DFT results

| formula | space group | case | functional | remark | surface formation energy [J/m^2] |
|---|---|---|---|---|---|
| tetragonal Y4ScSb5 | I4/m | (100) surface, 4.8 Å slab | PBEsol | - | 0.92 |
| Ti8In | I4/mmm | (100) surface, 13.3 Å film | r2SCAN+D3(BJ)-ATM | doubtful: it includes the strain energy of another functional's geometry | 2.50 |
| Rb2PdF3Cl | Amm2 | (110) surface, 3.5 Å film | r2SCAN+SOC | doubtful: it includes the strain energy of another functional's geometry | 0.18 |
| NiAs-type MgSe | P63/mmc | (10-10) surface, 10.0 Å slab | PBEsol | - | 0.68 |
| orthorhombic Sc6Ir5Pt | Cmmm | (010) surface, 19.9 Å slab | mBEEF | doubtful: it includes the strain energy of another functional's geometry | 2.07 |
| monoclinic K2CaBr4 | C2/m | (100) surface, 18.3 Å slab | PBEsol | - | 0.15 |
| hexagonal close-packed Ba | - | (10-10) surface, 15.0 Å slab | HSE06 | doubtful: it includes the strain energy of another functional's geometry | 0.34 |
| tetragonal ordered Mg0.8Zn0.2Rh | P4/mmm | (110) surface, 8.7 Å slab | PBEsol | - | 1.74 |
| trigonal FeCoNi2 | P-3m1 | (10-10) surface, 4.3 Å slab | r2SCAN | doubtful: it includes the strain energy of another functional's geometry | 2.23 |
| tetragonal BaNiAuP | P4/nmm | (101) surface, 7.3 Å slab | GAM | doubtful: it includes the strain energy of another functional's geometry | 0.44 |
| PbCdSnS3 | P3m1 | (11-20) surface, 6.0 Å film | r2SCAN | - | 0.40 |
| monoclinic In2Te | C2/m | (001) surface, 18.5 Å slab | PBEsol | - | 0.11 |